* Cu4PtO5 (P2/m, monoclinic): r²SCAN+U heat of formation -0.77 eV per atom